The bound C–vacancy pair, with the vacancy on the Ti site, in TiN [Fm3̄m] (C next to 1 N, host N displaced off the lattice sites) was studied in PBEsol on rescaled r2SCAN geometries (remark: not checked against measurements), where its binding energy of interstitial carbon to the vacancy excluding ZPE (positive for attraction) equals 1.29 eV and its vacancy trap binding energy for the carbon interstitial (attraction positive, r2SCAN ZPVE included) equals 1.26 eV. The bound C–vacancy pair, with the vacancy on the Mo site, in MoN [Pnma] (C next to 1 N, host N displaced off the lattice sites) was studied in RPBE on rescaled r2SCAN geometries (remark: not checked against measurements), where its binding energy of interstitial carbon to the vacancy excluding ZPE (positive for attraction) equals 0.60 eV and its vacancy trap binding energy for the carbon interstitial (attraction positive, r2SCAN ZPVE included) equals 0.58 eV.